o-hafnia in Pca21, substitutional Ti on the Hf site, total magnetic moment 1 μB for q = -1 and 2 μB for q = -2
functional: HISS + one-dimensional multiphonon theory with HSE06 coupling
remark: such values missed their lab check badly, and real capture can be far faster
direct multiphonon capture cross-section at 300 K (electron capture at charge -1): 3.9e-17 cm²